Computed values

We ran DFT (r2SCAN) on SrPdCu2 in R-3m (on the lattice of SrAgCu2) and found that its resistivity times mean free path, ρλ (along c) is 27.90 10⁻¹⁶ Ω m².
We ran DFT (r2SCAN) on Y₂BiO₂ in I4/mmm and found that its density of states within about 0.4 eV of the Fermi level is 0.117 states/eV per atom.
We ran DFT-PBEsol on IrPtAg2Cu6 in Pm and found that its volume is 13 Å³/atom.
When ScInN2 in R-3m is calculated with revTPSS, the formation energy is -0.9 eV/atom.
When Pb2CdSTe2 in P-3m1 is calculated with DFT (r2SCAN), the calculated band gap is 0.6 eV.
We ran optB88-vdW on YSi2 in P6/mmm (+1.6% uniaxial strain along [0001]) and found that its calculated band gap is 0.0 eV. Experiment gives unstrained YSi2 (phase not stated) a band gap of 0 eV (metallic, no gap).
We ran hybrid DFT (HSE06) on BeAg₂GeTe₃Se in P1 ((001)-plane biaxial strain: +3%) and found that its lattice constant a is 6.343 Å, its lattice constant b is 6.442 Å, its lattice constant c is 7.004 Å, its density is 5.681 g/cm³, its mean distance to the nearest neighbour is 2.472 Å and its shortest distance from Ag to its first shell of neighbours is 2.739 Å.
We ran DFT (LDA) on Mg₂SiO₄ in Cmc2₁ ((001)-plane biaxial strain: +2.4%, cell clamped out of plane) and found that its calculated smallest direct gap is 4.351 eV. As measured, unstrained Mg2SiO4 (forsterite, Pnma) has a band gap of 8.8 eV (298 K, approximate value).
When Rb₂MgC₂O₆ in R3̄m is calculated with TPSS (remark: doubtful), the hole mass (harmonic mean over directions) is 1.908 m_e.
We ran PET-OMAD-S (machine-learned potential) on Cd₅Ag in P6̄m2 and found that its shear modulus (Hill average) is 12.83 GPa, its Young's modulus (Hill average) is 36.12 GPa, its elastic constant C11 is 78.63 GPa, its elastic constant C12 is 55.51 GPa, its elastic constant C13 is 58.24 GPa and its elastic constant C33 is 88.09 GPa.
When Ca₂Sn₂GeP in P4mm is calculated with PET-MAD-S 1.6 (machine-learned potential), the shear modulus (Hill average) is 20.12 GPa, the Young's modulus (Hill average) is 52.09 GPa, the elastic constant C11 is 62.26 GPa, the elastic constant C12 is 51.65 GPa, the elastic constant C13 is 15.76 GPa and the elastic constant C33 is 89.79 GPa.
When CsGaSbH in P3m1 is calculated with DFT-PBEsol, the lowest optical phonon at the zone centre (negative if imaginary) is 62.54 cm⁻¹.
We ran DFT-PBEsol on Al₆P₅As in C222 (+2.4% [010] uniaxial strain) and found that its volume is 21 Å³/atom.
We ran DFT-PBEsol on LaIr2GeSi in I4mm and found that its formation energy is -0.9 eV/atom.
When ordered Mg₀.₅Cd₀.₅Se in Cm is calculated with DFT (r2SCAN), the lattice constant a is 14.17 Å, the lattice constant b is 4.277 Å, the lattice constant c is 7.381 Å, the density is 4.446 g/cm³, the mean distance to the nearest neighbour is 2.593 Å and the β of the conventional cell is 100.1 °.
When Na₂LaAgI₆ in P3̄m1 is calculated with hybrid DFT (HSE06), the electron effective mass is 0.52 m_e.